Relaxed structures from a DFT study of Cd on Hf's site in HfZrO4 (P21)

They can include metastable forms and reference structures, such as a clean host or a free molecule. Learned potentials proposed many of the starting structures, and made any amorphous part.

A periodic cell (CdHf31O128Zr32, charge -2), relaxed in r2SCAN:
192
Lattice="10.1016 -10.1551 -0.0009 -10.1016 -10.1551 0.0009 -10.097 0 -10.5312" pbc="T T T"
Hf -13.966 -15.24 -10.364
Hf -8.925 -15.21 -10.362
Cd -18.966 -10.178 -10.396
Hf -3.874 -10.159 -10.36
Hf -13.975 -10.138 -10.375
Hf -8.923 -10.143 -10.366
Hf -13.974 -5.064 -10.362
Hf -8.917 -5.075 -10.358
O -7.875 -16.982 -9.831
O -2.873 -11.972 -9.849
O -12.948 -11.947 -9.833
O -7.901 -11.943 -9.837
O -12.941 -6.866 -9.838
O -7.902 -6.901 -9.846
O -2.841 -6.879 -9.834
O -7.878 -2.069 -9.788
O -5.247 -13.952 -9.339
O -10.293 -13.93 -9.332
O -15.307 -8.856 -9.342
O -10.288 -8.877 -9.337
O -5.252 -8.879 -9.338
O -10.308 -3.838 -9.339
O -5.237 -3.812 -9.335
O -0.319 -8.8 -9.212
O -10.265 -16.451 -9.139
O -5.212 -16.48 -9.116
O -0.266 -11.501 -9.088
O -15.338 -11.41 -9.143
O -10.281 -11.407 -9.137
O -5.246 -11.419 -9.128
O -10.282 -6.357 -9.131
O -5.225 -6.348 -9.128
O -12.988 -14.52 -8.611
O -7.937 -14.495 -8.607
O -2.895 -14.525 -8.604
O -7.943 -9.451 -8.609
O -2.931 -9.484 -8.588
O -12.982 -9.44 -8.616
O -7.979 -4.47 -8.564
O -7.868 -19.493 -8.52
Zr -8.921 -17.764 -8.086
Zr -13.976 -12.676 -8.072
Zr -8.916 -12.668 -8.067
Zr -3.862 -12.674 -8.069
Zr -13.968 -7.597 -8.069
Zr -8.907 -7.599 -8.069
Zr -3.851 -7.618 -8.072
Zr -8.923 -2.537 -8.088
Zr -1.151 -10.13 -7.755
Zr -11.276 -15.216 -7.737
Zr -6.237 -15.22 -7.73
Zr -16.34 -10.131 -7.74
Zr -11.283 -10.138 -7.742
Zr -6.225 -10.135 -7.734
Zr -11.279 -5.065 -7.741
Zr -6.231 -5.075 -7.736
O -7.214 -17.029 -7.166
O -12.257 -11.983 -7.199
O -7.207 -11.973 -7.186
O -2.178 -11.988 -7.172
O -12.249 -6.909 -7.198
O -7.187 -6.925 -7.195
O -2.152 -6.899 -7.194
O -7.215 -1.809 -7.176
O -4.872 -13.95 -6.672
O -9.918 -13.948 -6.669
O -14.965 -8.871 -6.67
O -9.918 -8.876 -6.69
O -4.867 -8.873 -6.667
O -9.924 -3.805 -6.666
O -4.868 -3.799 -6.676
O 0.213 -8.873 -6.631
O -9.909 -16.482 -6.462
O -4.844 -16.488 -6.463
O -14.941 -11.419 -6.466
O -9.901 -11.411 -6.483
O -4.857 -11.409 -6.469
O 0.192 -11.408 -6.464
O -9.899 -6.34 -6.468
O -4.849 -6.339 -6.465
O -7.253 -14.472 -5.959
O -2.2 -14.493 -5.969
O -12.304 -9.41 -5.974
O -7.247 -9.406 -5.969
O -2.197 -9.396 -5.974
O -7.247 -4.331 -5.964
O -2.2 -4.324 -5.968
O 2.879 -9.415 -5.921
Hf -6.225 -17.758 -5.439
Hf -11.274 -12.676 -5.442
Hf -6.221 -12.676 -5.43
Hf -1.172 -12.683 -5.448
Hf -11.272 -7.607 -5.443
Hf -6.22 -7.608 -5.432
Hf -1.162 -7.609 -5.441
Hf -6.227 -2.523 -5.449
Hf -8.925 -15.219 -5.09
Hf -3.874 -15.221 -5.098
Hf -13.983 -10.14 -5.098
Hf -8.926 -10.144 -5.107
Hf -3.869 -10.146 -5.103
Hf 1.177 -10.141 -5.101
Hf -8.929 -5.065 -5.101
Hf -3.876 -5.064 -5.102
O -2.844 -17.024 -4.571
O 2.201 -11.95 -4.565
O -7.902 -11.944 -4.565
O -2.84 -11.942 -4.564
O -7.898 -6.861 -4.583
O -2.84 -6.861 -4.575
O 2.205 -6.864 -4.56
O -2.853 -1.79 -4.574
O -5.246 -13.952 -4.07
O -0.197 -13.95 -4.069
O -10.29 -8.876 -4.113
O -5.238 -8.871 -4.066
O -0.195 -8.87 -4.057
O 4.854 -8.869 -4.066
O -5.249 -3.794 -4.076
O -0.199 -3.791 -4.064
O -5.223 -16.493 -3.863
O -0.181 -16.492 -3.863
O -10.298 -11.408 -3.906
O -5.222 -11.416 -3.875
O -0.179 -11.411 -3.864
O 4.864 -11.41 -3.871
O -5.229 -6.329 -3.869
O -0.179 -6.331 -3.86
O -2.9 -19.592 -3.353
O -7.951 -9.445 -3.354
O -2.879 -9.436 -3.357
O -7.949 -14.522 -3.335
O -2.889 -14.515 -3.349
O 2.155 -14.514 -3.349
O 2.147 -9.445 -3.333
O -2.897 -4.369 -3.345
Zr -3.859 -17.757 -2.795
Zr -8.937 -12.651 -2.786
Zr -3.871 -12.672 -2.806
Zr 1.182 -12.676 -2.805
Zr -8.922 -7.606 -2.797
Zr -3.858 -7.588 -2.807
Zr 1.182 -7.597 -2.799
Zr -3.875 -2.521 -2.802
Zr -6.238 -15.224 -2.475
Zr -1.184 -15.217 -2.462
Zr -11.284 -10.15 -2.479
Zr -1.181 -10.134 -2.47
Zr 3.867 -10.135 -2.476
Zr -6.235 -5.054 -2.472
Zr -1.182 -5.058 -2.46
Zr -6.228 -10.122 -2.447
O -2.179 -17.024 -1.916
O -7.201 -11.988 -1.922
O -2.153 -11.979 -1.93
O 2.889 -11.977 -1.928
O -7.212 -6.865 -1.938
O -2.144 -6.909 -1.928
O 2.904 -6.923 -1.936
O -2.204 -1.829 -1.917
O -10.045 -8.793 -1.519
O -4.858 -13.965 -1.414
O 0.176 -13.941 -1.407
O -4.78 -8.863 -1.415
O 0.19 -8.875 -1.404
O 5.227 -8.877 -1.41
O -4.871 -3.79 -1.407
O 0.195 -3.819 -1.398
O -9.973 -11.465 -1.306
O -4.856 -16.497 -1.2
O 0.202 -16.469 -1.196
O -4.837 -11.411 -1.216
O 0.199 -11.409 -1.204
O 5.227 -11.409 -1.203
O -4.85 -6.323 -1.206
O 0.201 -6.344 -1.198
O -7.112 -9.329 -0.78
O -2.203 -14.474 -0.697
O 2.846 -14.467 -0.709
O -2.176 -9.422 -0.693
O 2.853 -9.414 -0.701
O 7.878 -9.413 -0.698
O 2.88 -4.392 -0.698
O -2.2 -4.339 -0.703
Hf -1.149 -17.789 -0.167
Hf -6.22 -12.712 -0.185
Hf -1.175 -12.677 -0.175
Hf 3.875 -12.683 -0.172
Hf -6.227 -7.609 -0.186
Hf -1.17 -7.61 -0.17
Hf 3.883 -7.611 -0.175
Hf -1.155 -2.515 -0.17

A periodic cell (CdHf31O128Zr32), relaxed in r2SCAN with forces of up to 0.11 eV/Å left:
192
Lattice="10.1016 -10.1551 -0.0009 -10.1016 -10.1551 0.0009 -10.097 0 -10.5312" pbc="T T T"
Hf -13.967 -15.266 -10.395
Hf -8.926 -15.225 -10.362
Cd -19.001 -10.181 -10.422
Hf -13.951 -10.156 -10.399
Hf -3.874 -10.167 -10.378
Hf -8.929 -10.146 -10.378
Hf -13.976 -5.071 -10.366
Hf -8.924 -5.08 -10.373
O -2.874 -11.969 -9.852
O -7.901 -6.895 -9.859
O -7.903 -17.061 -9.763
O -12.906 -11.956 -9.844
O -7.897 -11.943 -9.847
O -12.952 -6.89 -9.843
O -2.843 -6.901 -9.847
O -7.789 -1.91 -9.722
O -5.245 -8.891 -9.359
O -5.223 -3.842 -9.354
O -5.25 -13.958 -9.344
O -10.287 -13.932 -9.335
O -15.368 -8.92 -9.325
O -10.301 -8.878 -9.347
O -10.289 -3.823 -9.348
O -15.232 -11.49 -9.165
O -0.145 -8.806 -9.192
O -5.222 -16.503 -9.117
O -10.304 -16.435 -9.127
O -0.25 -11.49 -9.097
O -10.27 -11.404 -9.147
O -5.242 -11.422 -9.139
O -10.283 -6.351 -9.147
O -5.226 -6.363 -9.142
O -12.984 -14.557 -8.633
O -7.949 -14.516 -8.607
O -2.892 -14.529 -8.615
O -13.024 -9.465 -8.608
O -2.894 -9.459 -8.613
O -7.937 -9.442 -8.638
O -7.96 -4.428 -8.598
Zr -13.892 -12.762 -8.082
Zr -8.913 -12.664 -8.073
Zr -3.866 -12.676 -8.077
Zr -13.959 -7.604 -8.077
Zr -8.909 -7.603 -8.08
Zr -3.857 -7.615 -8.078
Zr -8.907 -2.531 -8.09
Zr -9.003 -17.632 -7.984
Zr -16.083 -10.303 -7.778
Zr -11.277 -10.137 -7.757
Zr -1.166 -10.134 -7.756
Zr -11.272 -5.063 -7.757
Zr -6.23 -5.078 -7.751
O -7.808 -19.487 -7.711
Zr -11.283 -15.185 -7.72
Zr -6.234 -15.196 -7.74
Zr -6.229 -10.138 -7.745
O -12.227 -11.998 -7.209
O -7.207 -11.974 -7.196
O -2.179 -11.984 -7.185
O -12.257 -6.91 -7.21
O -7.201 -6.915 -7.205
O -2.158 -6.887 -7.188
O -7.157 -1.84 -7.174
O -7.228 -16.969 -7.134
O -9.912 -13.935 -6.661
O -4.863 -13.945 -6.671
O -15 -8.876 -6.654
O -9.924 -8.873 -6.703
O -4.874 -8.875 -6.681
O -9.922 -3.805 -6.677
O -4.871 -3.807 -6.679
O 0.129 -8.836 -6.586
O -9.927 -16.454 -6.459
O -4.832 -16.475 -6.474
O -14.901 -11.432 -6.472
O -9.901 -11.4 -6.492
O -4.862 -11.406 -6.473
O 0.185 -11.414 -6.484
O -9.908 -6.338 -6.478
O -4.856 -6.339 -6.472
O 2.666 -9.372 -6.254
O -7.245 -14.459 -5.96
O -2.194 -14.495 -5.983
O -12.31 -9.407 -5.988
O -7.255 -9.402 -5.982
O -2.223 -9.403 -5.965
O -7.255 -4.338 -5.969
O -2.22 -4.308 -5.979
Hf -1.197 -12.705 -5.465
Hf -11.271 -7.606 -5.454
Hf -6.179 -17.66 -5.441
Hf -11.265 -12.668 -5.436
Hf -6.225 -12.667 -5.433
Hf -6.228 -7.607 -5.442
Hf -1.214 -7.6 -5.426
Hf -6.248 -2.554 -5.437
Hf -8.914 -15.192 -5.082
Hf -3.861 -15.2 -5.1
Hf 1.014 -10.172 -5.054
Hf -13.96 -10.135 -5.079
Hf -8.926 -10.141 -5.111
Hf -3.893 -10.147 -5.098
Hf -8.937 -5.074 -5.105
Hf -3.894 -5.066 -5.101
O -2.852 -17.026 -4.579
O -2.859 -11.958 -4.575
O -7.908 -11.94 -4.567
O 2.186 -11.919 -4.582
O -7.904 -6.864 -4.582
O -2.874 -6.859 -4.566
O 2.209 -6.849 -4.576
O -2.848 -1.777 -4.574
O -5.247 -13.949 -4.074
O -0.2 -13.949 -4.075
O -10.299 -8.878 -4.123
O -5.257 -8.868 -4.066
O 4.806 -8.874 -4.119
O -5.255 -3.803 -4.073
O -0.205 -3.789 -4.065
O -0.257 -8.871 -4.021
O -5.233 -16.484 -3.89
O -0.189 -16.493 -3.865
O -10.301 -11.406 -3.913
O -5.238 -11.414 -3.866
O -0.209 -11.411 -3.878
O 4.86 -11.413 -3.888
O -5.249 -6.333 -3.866
O -0.178 -6.334 -3.875
O 2.188 -9.409 -3.504
O -2.92 -19.583 -3.351
O -2.887 -14.52 -3.357
O 2.157 -14.506 -3.358
O -2.901 -4.367 -3.352
O -7.95 -14.516 -3.34
O -7.954 -9.443 -3.345
O -2.91 -9.448 -3.341
Zr -3.857 -17.747 -2.802
Zr -8.945 -12.652 -2.792
Zr -3.875 -12.674 -2.811
Zr 1.181 -12.693 -2.81
Zr -8.931 -7.609 -2.803
Zr -3.881 -7.594 -2.802
Zr 1.18 -7.59 -2.817
Zr -3.881 -2.528 -2.807
Zr -6.245 -15.216 -2.479
Zr -1.186 -15.226 -2.461
Zr -11.29 -10.156 -2.487
Zr -1.213 -10.132 -2.451
Zr 3.859 -10.142 -2.498
Zr -6.241 -5.061 -2.469
Zr -1.19 -5.061 -2.468
Zr -6.245 -10.129 -2.435
O -2.184 -17.037 -1.909
O -7.216 -11.982 -1.909
O -2.159 -11.979 -1.933
O 2.882 -11.979 -1.947
O -7.231 -6.871 -1.906
O -2.153 -6.916 -1.934
O 2.893 -6.912 -1.95
O -2.217 -1.826 -1.921
O -10.049 -8.802 -1.528
O -4.858 -13.977 -1.43
O 0.188 -13.96 -1.411
O -4.803 -8.87 -1.397
O 0.199 -8.882 -1.418
O 5.223 -8.883 -1.442
O -4.877 -3.796 -1.409
O 0.188 -3.824 -1.405
O -9.985 -11.475 -1.317
O -4.869 -16.507 -1.22
O 0.192 -16.487 -1.181
O -4.845 -11.423 -1.213
O 0.202 -11.416 -1.225
O 5.217 -11.407 -1.22
O -4.856 -6.327 -1.209
O 0.201 -6.347 -1.216
O 2.83 -9.411 -0.762
O -2.2 -14.481 -0.706
O 2.843 -14.483 -0.699
O -2.171 -9.419 -0.69
O 7.898 -9.424 -0.688
O -7.129 -9.349 -0.707
O 2.862 -4.36 -0.71
O -2.203 -4.348 -0.706
Hf -1.143 -17.808 -0.16
Hf -6.216 -12.726 -0.195
Hf -1.154 -12.688 -0.19
Hf 3.874 -12.684 -0.18
Hf -6.234 -7.602 -0.176
Hf -1.162 -7.601 -0.182
Hf 3.873 -7.625 -0.191
Hf -1.166 -2.52 -0.178

A periodic cell (CdHf31O128Zr32, charge -1, atomic moments summing to 0.9 μB), relaxed in r2SCAN:
192
Lattice="10.1016 -10.1551 -0.0009 -10.1016 -10.1551 0.0009 -10.097 0 -10.5312" pbc="T T T"
Hf -13.967 -15.243 -10.36
Hf -8.925 -15.208 -10.361
Cd -18.954 -10.212 -10.35
Hf -3.875 -10.159 -10.359
Hf -13.98 -10.15 -10.365
Hf -8.924 -10.146 -10.361
Hf -13.97 -5.065 -10.359
Hf -8.915 -5.069 -10.352
O -7.889 -17.001 -9.827
O -2.865 -11.971 -9.844
O -12.948 -11.948 -9.832
O -7.899 -11.947 -9.835
O -12.945 -6.87 -9.835
O -7.904 -6.901 -9.846
O -2.845 -6.879 -9.827
O -7.871 -2.094 -9.779
O -5.246 -13.956 -9.337
O -10.293 -13.932 -9.33
O -15.32 -8.864 -9.327
O -10.293 -8.877 -9.336
O -5.254 -8.882 -9.336
O -10.31 -3.822 -9.325
O -5.236 -3.817 -9.325
O -0.314 -8.8 -9.199
O -5.218 -16.486 -9.119
O -10.266 -16.448 -9.132
O -0.233 -11.469 -9.113
O -15.334 -11.42 -9.137
O -10.281 -11.409 -9.132
O -5.241 -11.424 -9.126
O -10.284 -6.351 -9.133
O -5.228 -6.353 -9.127
O -12.988 -14.523 -8.607
O -7.939 -14.504 -8.604
O -2.895 -14.529 -8.604
O -7.943 -9.452 -8.606
O -2.935 -9.48 -8.585
O -12.987 -9.446 -8.612
O -7.894 -19.535 -8.517
O -7.982 -4.483 -8.55
Zr -8.942 -17.75 -8.068
Zr -13.965 -12.686 -8.066
Zr -8.916 -12.671 -8.065
Zr -3.863 -12.682 -8.068
Zr -13.96 -7.601 -8.065
Zr -8.911 -7.599 -8.07
Zr -3.856 -7.617 -8.067
Zr -8.902 -2.548 -8.065
Zr -11.279 -15.21 -7.729
Zr -6.236 -15.219 -7.729
Zr -16.304 -10.146 -7.728
Zr -11.281 -10.138 -7.738
Zr -6.229 -10.141 -7.734
Zr -1.163 -10.114 -7.739
Zr -11.277 -5.065 -7.738
Zr -6.228 -5.084 -7.727
O -7.21 -17.043 -7.171
O -12.253 -11.984 -7.194
O -7.205 -11.981 -7.188
O -2.157 -11.99 -7.19
O -12.25 -6.907 -7.196
O -7.191 -6.931 -7.191
O -2.152 -6.899 -7.184
O -7.2 -1.82 -7.172
O -4.869 -13.956 -6.67
O -9.914 -13.947 -6.665
O -14.959 -8.873 -6.663
O -9.914 -8.877 -6.684
O -4.868 -8.881 -6.665
O -9.92 -3.808 -6.656
O -4.864 -3.8 -6.668
O 0.207 -8.866 -6.62
O -9.91 -16.481 -6.459
O -4.848 -16.491 -6.465
O -14.939 -11.419 -6.464
O -9.901 -11.412 -6.475
O -4.85 -11.415 -6.467
O 0.199 -11.41 -6.465
O -9.897 -6.339 -6.468
O -4.848 -6.342 -6.46
O -7.252 -14.482 -5.959
O -2.199 -14.487 -5.971
O -12.3 -9.411 -5.97
O -7.244 -9.414 -5.962
O -2.197 -9.396 -5.964
O -7.244 -4.334 -5.956
O -2.199 -4.328 -5.961
O 2.865 -9.413 -5.949
Hf -6.22 -17.755 -5.436
Hf -11.272 -12.681 -5.437
Hf -6.22 -12.686 -5.438
Hf -1.166 -12.686 -5.445
Hf -11.268 -7.607 -5.443
Hf -6.22 -7.612 -5.433
Hf -1.166 -7.603 -5.428
Hf -6.22 -2.531 -5.437
Hf -8.926 -15.219 -5.087
Hf -3.87 -15.225 -5.097
Hf -13.976 -10.143 -5.092
Hf -8.925 -10.146 -5.102
Hf -3.87 -10.147 -5.103
Hf 1.168 -10.146 -5.094
Hf -8.928 -5.071 -5.093
Hf -3.875 -5.068 -5.095
O -2.844 -17.027 -4.571
O -7.895 -11.946 -4.564
O -2.841 -11.945 -4.569
O 2.203 -11.949 -4.565
O -7.896 -6.869 -4.576
O -2.847 -6.868 -4.563
O 2.203 -6.867 -4.561
O -2.851 -1.794 -4.57
O -5.243 -13.955 -4.07
O -0.194 -13.949 -4.065
O -10.289 -8.875 -4.104
O -5.241 -8.878 -4.066
O -0.201 -8.872 -4.051
O 4.849 -8.876 -4.069
O -5.245 -3.8 -4.067
O -0.198 -3.793 -4.061
O -5.225 -16.495 -3.865
O -0.185 -16.49 -3.862
O -10.29 -11.41 -3.893
O -5.223 -11.424 -3.875
O -0.182 -11.412 -3.865
O 4.868 -11.414 -3.866
O -5.23 -6.338 -3.861
O -0.178 -6.334 -3.857
O -2.901 -19.591 -3.35
O -7.944 -14.525 -3.336
O -2.89 -14.52 -3.346
O 2.155 -14.518 -3.341
O -7.951 -9.454 -3.333
O -2.891 -9.442 -3.344
O 2.154 -9.445 -3.343
O -2.891 -4.371 -3.341
Zr -3.862 -17.756 -2.795
Zr -8.929 -12.663 -2.794
Zr -3.862 -12.681 -2.801
Zr 1.182 -12.676 -2.801
Zr -8.928 -7.599 -2.79
Zr -3.862 -7.596 -2.801
Zr 1.183 -7.602 -2.795
Zr -3.869 -2.527 -2.799
Zr -6.235 -15.231 -2.474
Zr -1.184 -15.216 -2.46
Zr -6.23 -10.153 -2.477
Zr -11.279 -10.132 -2.472
Zr -1.181 -10.138 -2.467
Zr 3.868 -10.141 -2.47
Zr -6.236 -5.061 -2.467
Zr -1.178 -5.06 -2.459
O -2.175 -17.033 -1.917
O -7.201 -11.995 -1.917
O -2.149 -11.981 -1.929
O 2.891 -11.982 -1.926
O -7.206 -6.89 -1.921
O -2.151 -6.907 -1.923
O 2.902 -6.928 -1.937
O -2.179 -1.834 -1.921
O -10.021 -8.798 -1.495
O -4.857 -13.972 -1.413
O 0.18 -13.94 -1.402
O -4.84 -8.877 -1.408
O 0.182 -8.877 -1.401
O 5.228 -8.881 -1.408
O -4.869 -3.799 -1.403
O 0.194 -3.812 -1.396
O -9.952 -11.445 -1.279
O -4.855 -16.502 -1.198
O 0.201 -16.466 -1.194
O -4.832 -11.418 -1.217
O 0.198 -11.408 -1.202
O 5.237 -11.416 -1.204
O -4.847 -6.33 -1.2
O 0.201 -6.34 -1.196
O -2.202 -14.477 -0.694
O 2.851 -14.478 -0.703
O -7.099 -9.387 -0.712
O -2.202 -9.411 -0.7
O 2.848 -9.418 -0.703
O 7.88 -9.414 -0.695
O 2.884 -4.402 -0.696
O -2.2 -4.337 -0.702
Hf -1.151 -17.788 -0.16
Hf -6.209 -12.725 -0.183
Hf -1.173 -12.678 -0.172
Hf 3.877 -12.685 -0.171
Hf -6.221 -7.583 -0.159
Hf -1.169 -7.608 -0.168
Hf 3.878 -7.616 -0.175
Hf -1.161 -2.522 -0.172

A periodic cell (CdHf31O128Zr32, charge +1, atomic moments summing to 0.9 μB), relaxed in r2SCAN with forces of up to 0.12 eV/Å left:
192
Lattice="10.1016 -10.1551 -0.0009 -10.1016 -10.1551 0.0009 -10.097 0 -10.5312" pbc="T T T"
Hf -13.965 -15.268 -10.391
Hf -8.928 -15.227 -10.357
Cd -19.009 -10.205 -10.401
Hf -13.954 -10.161 -10.392
Hf -3.875 -10.162 -10.377
Hf -8.929 -10.146 -10.372
Hf -13.977 -5.07 -10.365
Hf -8.93 -5.075 -10.373
O -2.864 -11.965 -9.851
O -7.9 -6.88 -9.852
O -7.906 -17.071 -9.761
O -12.91 -11.956 -9.844
O -7.896 -11.943 -9.843
O -12.954 -6.886 -9.836
O -2.843 -6.9 -9.843
O -7.791 -1.866 -9.709
O -5.245 -8.889 -9.355
O -5.223 -3.84 -9.353
O -5.247 -13.954 -9.34
O -10.289 -13.939 -9.332
O -15.373 -8.918 -9.324
O -10.306 -8.873 -9.342
O -10.29 -3.798 -9.336
O -15.239 -11.491 -9.166
O -0.126 -8.82 -9.19
O -5.228 -16.501 -9.119
O -10.306 -16.45 -9.124
O -0.234 -11.463 -9.119
O -10.273 -11.405 -9.146
O -5.235 -11.421 -9.137
O -5.227 -6.359 -9.138
O -10.283 -6.338 -9.144
O -12.985 -14.557 -8.628
O -7.95 -14.521 -8.603
O -2.892 -14.526 -8.616
O -13.03 -9.47 -8.602
O -2.89 -9.452 -8.612
O -7.938 -9.438 -8.634
O -7.949 -4.395 -8.605
Zr -13.893 -12.762 -8.079
Zr -8.916 -12.664 -8.071
Zr -3.866 -12.676 -8.078
Zr -13.957 -7.603 -8.071
Zr -8.911 -7.601 -8.076
Zr -3.86 -7.61 -8.075
Zr -8.898 -2.538 -8.056
Zr -8.994 -17.63 -7.969
Zr -16.08 -10.297 -7.776
Zr -11.278 -10.139 -7.75
Zr -11.277 -5.061 -7.752
O -7.813 -19.494 -7.706
Zr -11.285 -15.191 -7.718
Zr -6.231 -15.193 -7.735
Zr -6.231 -10.137 -7.744
Zr -1.178 -10.105 -7.73
Zr -6.224 -5.076 -7.745
O -12.228 -11.999 -7.207
O -7.204 -11.976 -7.194
O -2.149 -11.977 -7.208
O -12.257 -6.908 -7.204
O -7.207 -6.907 -7.2
O -2.158 -6.893 -7.181
O -7.15 -1.849 -7.179
O -7.224 -16.972 -7.133
O -9.912 -13.937 -6.66
O -4.862 -13.943 -6.672
O -9.923 -8.872 -6.695
O -4.873 -8.876 -6.68
O -9.918 -3.804 -6.672
O -4.87 -3.806 -6.674
O -15 -8.876 -6.65
O 0.129 -8.828 -6.576
O -9.925 -16.451 -6.455
O -4.83 -16.472 -6.473
O -14.904 -11.429 -6.468
O -9.901 -11.401 -6.489
O -4.853 -11.408 -6.475
O 0.194 -11.41 -6.489
O -9.91 -6.336 -6.476
O -4.857 -6.338 -6.47
O 2.667 -9.379 -6.251
O -7.245 -14.459 -5.959
O -2.194 -14.485 -5.981
O -12.307 -9.405 -5.983
O -7.257 -9.403 -5.977
O -2.222 -9.402 -5.959
O -7.259 -4.336 -5.97
O -2.216 -4.314 -5.975
Hf -1.188 -12.703 -5.457
Hf -6.177 -17.659 -5.434
Hf -11.267 -12.668 -5.435
Hf -6.223 -12.671 -5.435
Hf -11.269 -7.607 -5.445
Hf -6.23 -7.607 -5.442
Hf -1.209 -7.59 -5.416
Hf -6.243 -2.553 -5.43
Hf -8.914 -15.194 -5.082
Hf -3.861 -15.2 -5.098
Hf -13.956 -10.136 -5.073
Hf -8.934 -10.142 -5.109
Hf -3.897 -10.145 -5.099
Hf -8.936 -5.08 -5.099
Hf -3.893 -5.067 -5.097
Hf 1.017 -10.171 -5.045
O -2.851 -17.024 -4.576
O -2.858 -11.956 -4.585
O -7.901 -11.935 -4.559
O 2.187 -11.92 -4.58
O -7.902 -6.867 -4.572
O -2.878 -6.864 -4.556
O 2.208 -6.851 -4.572
O -2.851 -1.782 -4.573
O -5.246 -13.95 -4.073
O -0.198 -13.949 -4.073
O -10.298 -8.878 -4.106
O -5.261 -8.873 -4.068
O 4.807 -8.876 -4.113
O -5.259 -3.807 -4.069
O -0.204 -3.791 -4.063
O -0.263 -8.872 -4.015
O -5.231 -16.483 -3.887
O -0.188 -16.491 -3.86
O -10.301 -11.407 -3.906
O -5.237 -11.418 -3.864
O -0.21 -11.412 -3.876
O 4.858 -11.415 -3.884
O -5.25 -6.337 -3.861
O -0.179 -6.336 -3.873
O 2.187 -9.412 -3.495
O -2.886 -14.521 -3.354
O 2.157 -14.51 -3.353
O -2.902 -4.368 -3.35
O -2.92 -19.585 -3.345
O -7.949 -14.516 -3.34
O -2.922 -9.452 -3.333
O -7.954 -9.443 -3.335
Zr -3.857 -17.749 -2.8
Zr -8.947 -12.658 -2.797
Zr -3.865 -12.682 -2.813
Zr 1.18 -12.692 -2.806
Zr -8.934 -7.603 -2.797
Zr -3.887 -7.598 -2.799
Zr 1.182 -7.594 -2.812
Zr -3.886 -2.529 -2.808
Zr -6.244 -15.218 -2.48
Zr -1.185 -15.223 -2.459
Zr -11.289 -10.148 -2.483
Zr -6.247 -10.148 -2.466
Zr 3.86 -10.141 -2.493
Zr -6.243 -5.067 -2.465
Zr -1.194 -5.07 -2.472
Zr -1.213 -10.134 -2.449
O -2.175 -17.047 -1.906
O -7.223 -11.98 -1.895
O -2.157 -11.981 -1.933
O 2.883 -11.981 -1.943
O -7.231 -6.883 -1.894
O -2.16 -6.917 -1.933
O 2.891 -6.908 -1.943
O -2.214 -1.827 -1.928
O -10.021 -8.816 -1.502
O -4.863 -13.973 -1.426
O 0.19 -13.961 -1.406
O -4.859 -8.883 -1.393
O 0.191 -8.882 -1.412
O 5.224 -8.883 -1.434
O -4.879 -3.799 -1.407
O 0.182 -3.83 -1.409
O -9.987 -11.482 -1.315
O -4.867 -16.506 -1.217
O 0.191 -16.488 -1.18
O -4.844 -11.428 -1.217
O 0.2 -11.413 -1.221
O 5.221 -11.408 -1.217
O -4.854 -6.334 -1.202
O 0.199 -6.348 -1.214
O 2.827 -9.406 -0.758
O -2.2 -14.484 -0.705
O 2.845 -14.49 -0.693
O -7.137 -9.38 -0.667
O -2.191 -9.407 -0.695
O 7.905 -9.425 -0.684
O -2.206 -4.349 -0.71
O 2.853 -4.346 -0.71
Hf -1.148 -17.804 -0.16
Hf -6.199 -12.729 -0.201
Hf -1.154 -12.69 -0.187
Hf 3.874 -12.684 -0.178
Hf -6.231 -7.579 -0.158
Hf -1.167 -7.598 -0.18
Hf 3.873 -7.622 -0.185
Hf -1.183 -2.539 -0.203

A periodic cell (CdHf15O64Zr16, charge +1, net moment 1 μB), relaxed in HSE06 with forces of up to 0.11 eV/Å left:
96
Lattice="-0.0046 0 10.5321 10.0993 0 5.2652 -0.0023 10.1551 5.266" pbc="T T T"
Zr 1.122 2.664 2.559
O 2.321 0.831 2.853
O 2.852 3.347 3.406
O 0.178 6.325 3.843
O 0.139 1.331 3.939
O 5.206 1.274 3.886
O 0.17 3.844 4.064
O 2.672 0.775 4.258
O 7.91 0.719 4.573
O 2.85 5.843 4.555
Hf 3.908 2.629 5.117
Hf 1.186 5.103 5.448
Hf 6.241 0 5.471
O 2.19 3.296 5.966
O 7.244 3.256 5.956
O 2.262 8.302 6.098
O 4.823 1.267 6.447
O 4.864 6.318 6.447
O 9.995 1.272 6.603
O 4.862 3.806 6.661
O 2.202 0.766 7.046
O 7.223 0.739 7.19
O 2.165 5.778 7.21
O 7.221 5.759 7.164
Zr 1.17 2.552 7.738
Zr 6.24 2.558 7.726
Zr 6.274 7.537 7.698
Zr 1.257 7.601 7.761
Zr 4.13 10.014 8.034
Zr 3.856 0.02 8.077
Zr 8.915 0.08 8.102
Zr 3.875 5.087 8.072
Zr 8.913 5.086 8.054
O 2.851 3.303 8.62
O 7.932 3.251 8.609
O 2.954 8.314 8.632
O 7.888 8.309 8.576
O 0.073 1.34 9.008
O 5.279 1.278 9.105
O 0.191 6.343 9.125
O 5.23 6.349 9.117
O 0.178 3.819 9.341
O 5.234 3.818 9.307
O 0.211 8.907 9.278
O 5.28 8.88 9.334
O 7.912 0.735 9.84
O 2.928 0.807 9.756
O 2.857 5.813 9.838
O 7.89 5.795 9.798
Hf 3.857 2.542 10.34
Hf 8.896 7.588 10.292
Hf 8.905 2.57 10.389
Hf 3.864 7.603 10.393
Hf 1.173 5.072 10.703
Hf 6.209 5.067 10.704
Hf 1.033 10.14 10.757
O 7.209 3.261 11.25
O 7.237 8.343 11.223
O 2.183 8.39 11.242
O 2.183 3.225 11.309
O 4.802 1.226 11.74
O 4.868 6.341 11.738
O 9.913 6.389 11.744
O 9.843 1.277 11.757
O 9.914 3.825 11.942
O 4.873 8.88 11.943
O 4.864 3.8 11.957
O 9.814 8.839 11.959
O 7.231 5.799 12.438
O 7.145 0.696 12.471
O 2.164 5.808 12.452
Zr 6.228 2.545 13.005
Zr 1.158 7.632 13.002
Zr 6.239 7.616 12.983
Zr 8.881 0.009 13.333
Zr 3.852 5.093 13.316
Zr 8.917 5.087 13.334
O 7.962 8.361 13.825
O 7.904 3.274 13.888
O 2.848 8.363 13.888
O 5.226 6.346 14.363
O 0.099 8.829 14.483
O 5.23 3.82 14.586
O 5.236 8.89 14.566
O 7.901 5.838 15.064
Hf 8.948 2.498 15.623
Hf 3.869 7.601 15.597
Hf 8.932 7.611 15.591
Hf 6.243 5.068 15.937
Cd 1.199 10.11 15.877
Hf 6.227 10.147 15.932
O 7.253 8.33 16.457
O 9.907 6.359 16.998
O 9.892 3.825 17.207
O 4.939 8.822 17.171
O 9.881 8.898 17.16
